Simulation summary

crystal; space group; case; functional; result; observed
Al₂Ba₂O₅; No. 71; -; evGW0@r²SCAN; theoretical smallest direct gap 4.806 eV; -
GaAlP2; P-4m2; at 2 GPa; SCAN; electron effective mass 0.41 electron masses; -
FeB2; R-3m; -; r²SCAN; "density 5.736 g/cm³; mean distance to the nearest neighbour 1.868 Å; lattice constant a 2.991 Å; lattice constant c 17.37 Å; mean distance from the Fe site to its 10 nearest neighbours 2.127 Å"; -
Sn₂SeSO₁₀; No. 5; -; HSE06; volume 13.9 Å³ per atom; -
ZnAgAu₂; No. 123; -; GAM; theoretical band gap 0.00 eV; -
Mn5Si2Al; I4/mmm; -; r²SCAN; magnetic moment 0.74 μB per atom; -
Ba2CaB6O12; R-3; -; mBEEF; theoretical smallest direct gap 6.136 eV; -
Zn₂PbSrO₂S₂; No. 156; uniaxial strain ε = +2.4% along [112̄0]; rev-vdW-DF2; "onset of strong absorption (10 per μm) 2.966 eV; reflectance at 589 nm 23.65 %; refractive index at 589 nm 2.893; extinction coefficient at 589 nm 0.006; refractive index at 193 nm 2.095; extinction coefficient at 193 nm 1.778"; -
MnIrCoPb; F-43m; on the lattice of MnIrCoGe; r²SCAN; elastic Debye temperature 337.0 K; -
HfSiC₂; No. 26; -; LAK; theoretical band gap 0.81 eV; -
Nb₂HfSi₂C₅; No. 160; -4.5% equibiaxial strain in (0001); PBEsol; volume 12.1 Å³ per atom; -
SnCdCu₂Te₄; No. 121; +2.4% equibiaxial strain in (110); PBEsol; volume 30.2 Å³ per atom; -
WMoHfN₃; No. 44; 7.5 GPa; r²SCAN; volume 10.9 Å³ per atom; -
Al₄Ti₃Ru; No. 123; in the RuCu₃Al₄ lattice; TM; density of states within about 0.2 eV of the Fermi level 0.781 states/eV per atom; -
Ni₉ScY₂; No. 166; 1.5 GPa; PBEsol; "density of states within about 0.4 eV of the Fermi level 0.989 states/eV per atom; spin polarisation near the Fermi level -3.88 %; largest spin moment on one atom 0.058 μB"; -
Pd₆TaSb; No. 123; -; MACE-MPA-0 (machine-learned potential); formation energy -0.42 eV per atom; -
TiRb₂ClBr₅; No. 107; -; optB88-vdW; formation energy -1.89 eV per atom; -
Ca2PtO4; Cmmm; at 12 GPa; DD-PBE0; theoretical band gap 3.70 eV; -
ZnHgSSe; No. 160; -3% equibiaxial strain in (0001); PBEsol; strain normal to the (0001) plane 2.354 %; -
NbO-type molybdenum mononitride; -; -; SevenNet-0 (machine-learned potential); bulk modulus 261 GPa; MoN (δ, hexagonal): bulk modulus 345 GPa
Au₂KAsO₄; No. 23; -; r²SCAN; bulk modulus 34 GPa; -
lithium tetrachlorogallate; No. 82; 0.5 GPa; GLLB-SC; theoretical smallest direct gap 8.002 eV; -
AlIn₂Cd₃; No. 65; -3.6% equibiaxial strain in (001); PBEsol; "density of states within about 0.2 eV of the Fermi level 0.388 states/eV per atom; mean in-plane stress, positive in tension -2.355 GPa"; -
LuAsO₃; No. 160; -; r²SCAN; formation energy -2.57 eV per atom; -